DFT results

tetragonal Ag1 Ni9 Ta2 (space group P4/mmm) was studied in r²SCAN, where its states at the Fermi level per eV per atom of its element (Ta 5d) equals 0.17, its states at the Fermi level per eV per atom of its element (Ni 3d) equals 0.22 and its states at the Fermi level per eV per atom of its element (Ag 4d) equals 0.13.
Within r²SCAN, LaAlUO6 (space group P-31c) is found to have an electron mass (in the ab plane) of 42 m_e and an electron mass (along c) of 35 m_e.
orthorhombic Ba1 F5 Ga1 (space group P2$_{1}$2$_{1}$2$_{1}$) was studied in r²SCAN, where its bulk over shear modulus equals 1.78, its longitudinal sound speed equals 3.98 km/s, its transverse sound speed equals 2.25 km/s, its mean sound speed equals 2.51 km/s, its Debye temperature equals 310 K and its minimum lattice thermal conductivity equals 0.82 W/(m K).
C11H9N5O (space group P21) was studied in r2SCAN+rVV10, where its electrons per atom (filled shells, N 2p) equals 3.4 and its band centre from the valence band top (filled shells, N 2p) equals -4.42 eV.
Within r²SCAN, orthorhombic Cd1 Cl4 Na2 (space group Pbam) is found to have a bulk over shear modulus of 2.35, a longitudinal sound speed of 3.86 km/s, a transverse sound speed of 2.01 km/s, a mean sound speed of 2.25 km/s, a Debye temperature of 234 K and a minimum lattice thermal conductivity of 0.53 W/(m K).
Within r²SCAN, tetragonal Ag4 Mg1 (space group I4/m) is found to have a field gradient Vzz (Mg) of -0.08 ×10²¹ V/m², a field gradient's asymmetry (Mg) of 0.00, a quadrupole coupling size (Mg) of 0.398 MHz, a highest NQR line (Mg) of 0.119 MHz, a field gradient Vzz (Ag) of -1.98 ×10²¹ V/m² and a field gradient's asymmetry (Ag) of 0.86.
monoclinic Mn1 P2 Rb1 S7 (space group C2) was studied in HSE, where its calculated band gap equals 0.42 eV.
Within r²SCAN, La2ZnO4 (space group C2/m) is found to have a calculated least direct gap slope with log volume of -2.79 eV and a hydrostatic bulk modulus of 101 GPa.
Within r²SCAN, monoclinic Cr1 Ti1 V4 (space group P2$_{1}$/m) is found to have a mean Bader basin volume (Ti) of 11.4 Å³, a mean Bader basin volume (V) of 14.4 Å³ and a mean Bader basin volume (Cr) of 16.4 Å³.
Within r²SCAN, tetragonal Ti5 Zn4 Zr1 (space group P4/mmm) is found to have an elastic constant (C11) of 165 GPa, an elastic constant (C12) of 86.7 GPa, an elastic constant (C13) of 105 GPa, an elastic constant (C33) of 146 GPa, an elastic constant (C44) of 102 GPa and an elastic constant (C66) of 82.7 GPa.
orthorhombic Al1 Mg1 (space group Pmma) was studied in r²SCAN, where its plasma frequency equals 8.46 eV, its rms Fermi velocity equals 12.1 ×10⁵ m/s, its resistivity times mean free path equals 8.84 ×10⁻¹⁶ Ω m², its lowest plasma frequency equals 8.17 eV, its highest plasma frequency equals 8.93 eV and its resistivity times mean free path along best axis equals 7.89 ×10⁻¹⁶ Ω m².
CaPd(CO3)2 (space group R-3) was studied in r²SCAN, where its mean Bader charge (Ca) equals 1.67 e, its mean Bader charge (Pd) equals 1.19 e, its mean Bader charge (C) equals 2.37 e and its mean Bader charge (O) equals -1.27 e.